- Ca2Pd3Ge (R-3m): r2SCAN volume 18.7 Å³ per atom